InGaAlP2As (Cm) was studied in r²SCAN+D4 (remark: doubtful: it includes the strain energy of another functional's geometry), where its Ga2AlP2As–In2AlP2As mixing energy (Cm endmembers as reference) equals 10.15 meV atom⁻¹.